Crystal, System, Theory, Remark, ¹¹⁵In C_Q [MHz]
amorphous InGaZnO4 of low density (5.53 g/cm³), "In atom (bonded to 6 O at 2.05 to 2.32 Å), defect-free, quenched sample 3", LAK on r2SCAN geometries, "such values missed their lab check, which had only other elements; a learned potential made the glass", 223